Calculated properties

FSG (SiOF) with 7 at.% F (modeled as Si36F8O68), reaction Si-F + H2O → Si-OH + HF of one molecule with one Si-F bond, at one 1.58 Å bond picked as typical, with the attacked Si bonded to F at 1.58, O at 1.60, O at 1.61 and O at 1.61 Å, and the leaving F to 1 Si; PBE0-D3(BJ) on r2SCAN+rVV10 geometries (remark: the same calculation in r2SCAN+rVV10 missed its lab check on reaction energies; the glass is a bond-switching model); energy of reaction (referenced to the free gas and pristine glass, with the byproduct desorbed to the gas phase, negative when favorable): 0.26 eV
a-In-Ga-O (cation ratio In:Ga = 2:1), Ga atom (bonded to 5 O at 1.83 to 2.09 Å), defect-free, quenched sample 1; LAK on r2SCAN geometries (remark: such values missed their lab check; a learned potential made the glass); C_Q (e²qQ/h) of ⁷¹Ga: -25.2 MHz
5-atom W cluster on the Al(111) surface; r2SCAN+rVV10 (remark: this method missed its lab check; reactions weren't searched for, so a lower one may exist); relative energy of the surface-bond-cleaving geometry versus the lowest-lying intact geometry: -4.64 eV
amorphous Al2O3 surface with an OH density of 7.2 nm⁻², reaction SiMe3(NEt2) → SiMe3* + NEt2* (SiMe3(NEt2) = (diethylamino)trimethylsilane), 1.11 nm² cell, gas at 10 Pa; transition-state theory on r2SCAN+rVV10 (remark: this method missed its lab check on sticking probabilities; one patch of a glass that a learned potential made; the slab has a lower form; with estimated vibrations); log10 A (s⁻¹), reaction from the adsorbed state, 250 °C: 11.1; log10(k/s⁻¹) from the adsorbed state at 250 °C: -3.7
Si2ON2 (space group Cmc21), Ca on Si's site, with the pure elements as reservoirs; HSE06 (remark: not checked against measurements); formation energy with the Fermi level at midgap: 3.86 eV; stable charge state q at midgap EF: -2 e; formation energy (charge 0, Fermi level at VBM): 6.67 eV; formation energy (charge -1, Fermi level at VBM): 8.17 eV; formation energy (charge -2, Fermi level at VBM): 10.46 eV
the aqueous cleavage of the V-O bond of VO(OH)2-OVO(OH)2 (a cluster model of V2O5) by HCl, 3 further explicit waters, etchant at 1 mol/L, its parts already together, a path on which the metal first binds the new group; B3LYP-D4/C-PCM (remark: this method missed its lab check; the metal has fewer neighbors than in many solids, so may react far more easily than its film; the metal may hold too few waters; ωB97M-V's barriers on metals are below measured ones; forms with a further bridge, which can be much lower, were left out); ΔG at 25 °C from the lower to the upper of the two points defining the ωB97M-V barrier: 56.0 kJ mol⁻¹
CCO on the (110) surface of molybdenum precovered with 10.7 oxygen atoms per nm², 1.12 nm² cell; rev-vdW-DF2 (remark: this method missed its lab check on clean surfaces; the layer has a lower arrangement that the search missed); formation energy relative to CH4(g), H2O(g) and H2(g): 2.19 eV; change in adsorbate binding energy from the clean surface (positive = weakened, negative = strengthened): 0.25 eV
L21 LuCu2In, averaged over orientations, single crystal with fully diffuse surfaces; RPBE + a Boltzmann size-effect model (remark: not checked against measurements; its bulk resistivity comes from a calculation that missed its lab check); electrical resistivity as a 5 nm thin film at 295 K: 28.8 μΩ cm; electrical resistivity as a 10 nm thin film at 295 K: 21.9 μΩ cm; electrical resistivity as a 20 nm thin film at 295 K: 18.3 μΩ cm; electrical resistivity as a 50 nm thin film at 295 K: 16.2 μΩ cm
the gas-phase ion-pair formation e⁻ + GaH2(NEtMe) → GaH2⁻ + NEtMe⁺ (rearranged) + e⁻; B2GP-PLYP-D3(BJ)//ωB97X-D3(BJ) (remark: not checked against measurements); thermochemical threshold Eth(0 K): 7.59 eV
a single Au adatom on bare α-quartz SiO2(0001), closed by siloxane bridges; rev-vdW-DF2 (remark: the same calculation in r2SCAN+rVV10 missed its lab check on metal adatoms); adsorption energy relative to the free atom (negative = bound): -0.169 eV
a-InGaZnO4 (low density, 4.75 g/cc), interstitial H (charge 0; as H on metal; nearest metals In at 2.3 Å, In at 2.5 Å, In at 2.6 Å, Ga at 2.7 Å and In at 2.8 Å); HSE06 on r2SCAN geometries (remark: not checked against measurements; a learned potential made the glass; the structure isn't a minimum in HSE06; this form is never the stable one in HSE06); overall ESR hyperfine broadening from In, Ga and H nuclei (standard deviation σ): 34.5 mT; overall ESR hyperfine broadening from In, Ga and H nuclei (standard deviation σ, single dominant nucleus excluded): 27.3 mT; spin delocalization (participation ratio, fraction of the ~170-atom cell): 0.023
c-BP, arsenic at an interstitial site, charge -1, no free-carrier scattering, 1e20 defects/cm³, 300 K, relaxation-time approximation; HSE06 (partly with r2SCAN force constants) + T-matrix and Boltzmann transport (remark: the same calculation in r2SCAN missed its lab check on dopants that give free carriers; from a small supercell, whose images affect the defect strongly); cut-off frequency below which phonon modes account for 50% of the lattice heat conduction: 2.7 THz; MFP at the 50% point of the phonon thermal conductivity accumulation function: 730 nm
gaseous CrMe, name: methylchromium; binary-encounter-Bethe (BEB) theory on Hartree-Fock orbitals with an ωB97M-V threshold (remark: not checked against measurements; Hartree-Fock's electronic state may differ from DFT's); maximum total electron-impact ionization cross section: 7.11 Å²; electron ionization (EI) cross-section peak energy: 70 eV
Si-O bond breaking by F⁻(aq) in SiO2 modeled as a Si(OSiH3)3-OSiH3 cluster, 3 further explicit waters, etchant at 1 mol/L, associative path; LC-ωPBE-D3(BJ)/SMD//B3LYP-D4 (remark: this method missed its lab check; in ωB97M-V/SMD it lies below a neighboring minimum, so is no barrier from that side); activation free energy from the separated reactants to the first transition state (Si–F bond formation) at 25 °C: 54.9 kJ mol⁻¹
aqueous C4H5O6⁻ ion, singlet, protonated at alcohol O ×2 and carboxyl O; ligand, in any protonation state: L-tartrate; ωB97M-V/SMD//B3LYP-D4 with no outer waters; HOMO energy: -9.735 eV; LUMO energy (may be a diffuse state): 0.898 eV; implicit solvation energy: -291.6 kJ mol⁻¹; molecular dipole moment referenced to the center of mass: 10.63 D
polar Pca2₁ phase of HfO2 with 6.25 cat.% Gd and compensating vacancies on 1.56% of O sites, stress-free, one quasi-random Hf30Gd2O63 cell, uniform polarization reversal with oxygen crossing the cation planes, through Pbcm; r2SCAN (remark: not checked against measurements); ferroelectric switching barrier: 171.5 meV per formula unit; end-point energy difference of the switching path (final minus initial) at fixed dopant arrangement: 3.9 meV per formula unit; ½ΔP on switching, c-axis component: 68.2 μC cm⁻²
diamond cubic Si, substitutional platinum complexed with substitutional zinc, net spin 0 μB at charge 0 and 1 μB at charge -1; DD-r2SCAN (remark: such values missed their lab check); vertical emission energy for radiative electron capture at charge state 0: 0.12 eV; vertical electron photoionization energy of the defect in charge state -1: 0.38 eV; vertical transition energy for radiative hole capture, initial charge state -1: 0.76 eV; vertical optical ionization energy, hole to the valence band, initial charge state 0: 1.02 eV
reaction TiCpNCl2* → TiCpCl2* + N* on N/Ti-terminated TiN(100); harmonic transition-state theory on RPBE//rev-vdW-DF2 (remark: DFT didn't follow the whole path); log10(kf/s⁻¹) at 200 °C: -16.2; log10(kf/s⁻¹) at 300 °C: -11.4; log10(kf/s⁻¹) at 400 °C: -8.0; log10 of the reverse rate coefficient in s⁻¹ per surface site at 300 °C, for unit coverages of the reacting species: 9.4
parallel bilayer of ZrSe2 sliding from AbC AbC to AbC BcA stacking, sites lettered from the bottom, anions in capitals; rev-vdW-DF2 (remark: not checked against measurements; sensitive to the choice of valence shells); interlayer binding energy (in AbC AbC stacking): 20.78 meV/Å²; sliding barrier (out of AbC AbC stacking): 41.58 meV per unit cell; sliding barrier per area (out of AbC AbC stacking): 3.381 meV/Å²; sliding barrier (out of AbC BcA stacking): 1.81 meV per unit cell; peak interlayer shear stress (out of AbC AbC stacking): 575 MPa
gas-phase ion-pair formation e⁻ + PGMEA → CH3OCH2C(CH3)OC(O)CH3⁺ + H⁻ + e⁻, parent molecule: 1-methoxy-2-propyl acetate; r2SCAN-D4//ωB97X-D3(BJ) (remark: not checked against measurements); thermochemical threshold Eth(0 K): 9.46 eV
gaseous TiCl2Br⁻, triplet, anion of: bromodichlorotitanium; ωB97X-D3(BJ); ω_1 (harmonic, 6 modes in ascending order): 66 1/cm; ω_2 (harmonic, 6 modes in ascending order): 80 1/cm; ω_3 (harmonic, 6 modes in ascending order): 94 1/cm; ω_4 (harmonic, 6 modes in ascending order): 234 1/cm; ω_5 (harmonic, 6 modes in ascending order): 332 1/cm; ω_6 (harmonic, 6 modes in ascending order): 392 1/cm
the reaction Ir(cyclo[CCH2CH2CHCHCH2CH2CH])(EtCp)* → Ir(EtCp)* + cyclo[CCH2CH2CHCHCH2CH2CH]* on Si-terminated IrSi(011) (axes b < a < c); RPBE//rev-vdW-DF2 (remark: this method puts whole depositions too far uphill); surface reaction energy ΔE, each adsorbate in its own cell: -1.17 eV
perovskite-phase SrTiO3, (111) film clamped to the lattice of SrRuO3, space group C2/c, pseudocubic axes a ≤ b ≤ c, single domain at 0 K and fixed strain; LDA (remark: the same calculation in r2SCAN+rVV10 missed its lab check; a very soft mode makes the permittivity uncertain normal to the film; functionals disagree over twofold along one direction; functionals disagree on whether it's polar; its symmetry isn't settled; omits the quantum motion that keeps real SrTiO3 non-polar); minimum eigenvalue of the total (electronic + ionic) dielectric tensor: 530; intermediate principal value of the static permittivity tensor: 1150; largest principal static dielectric constant: 9070
O atom adsorbed on the clean Pt(111) surface, coverage 0.94 per nm²; rev-vdW-DF2 (remark: the same calculation in r2SCAN+rVV10 missed its lab check); adsorption energy (negative if bound): -4.39 eV; adsorption energy relative to ½ O2: -1.31 eV
*CH3N → *CH3 + *N on NiSi2(111) (Si-terminated); RPBE//rev-vdW-DF2; reaction barrier measured from the adsorbed reactant: 1.98 eV
substitutional Al on the Ti site in amorphous Ti47N33O20, mean over sites; RPBE on r2SCAN geometries (remark: not checked against measurements; a learned potential made the glass); substitutional formation energy referenced to bulk Al and bulk Ti: 1.65 eV
alpha-AlF3 (space group R-3c), Y on Al's site; HSE06 (remark: the host's gap may be too narrow); (+/0) CTL above the VBM: 0.18 eV; (+/0) CTL below the CBM: 10.36 eV
gas-phase reaction SiH2(NEt2)2 → SiH3(NEt2) + EtN=CHMe; r2SCAN-D4//PBE0-D3(BJ) (remark: not checked against measurements); ΔH_298K for the reaction: 139.9 kJ mol⁻¹
Fe interstitial impurity inside a free-standing trigonal-prismatic (2H) MoS2 monolayer; rev-vdW-DF2 (remark: the same atoms are lower as another defect; its spin or shape changed in this method; such values missed their lab check); (+/0) CTL above the VBM: 0.34 eV; (+/0) CTL below the CBM: 1.39 eV; absolute (+1/0) transition level (vacuum level = 0): -5.82 eV
reaction ReBr4(g) + e⁻ → ReBr3(g) + Br⁻(g); B2GP-PLYP-D3(BJ)//ωB97X-D3(BJ) (remark: not checked against measurements); thermochemical threshold Eth(0 K): -0.32 eV
dissociation of GeHBr2 into GeBr2 and H in the gas phase; PBE0-D3(BJ)//ωB97X-D3(BJ) (remark: not checked against measurements); energy required to break the bond at T = 0 K: 1.35 eV
zincblende InAs, germanium atom occupying an indium lattice site, charge +1; r2SCAN (remark: the host's gap nearly or wholly closes in this functional); diagonal element of the isotropic on-site force-constant matrix of Ge: 9.6 eV/Å²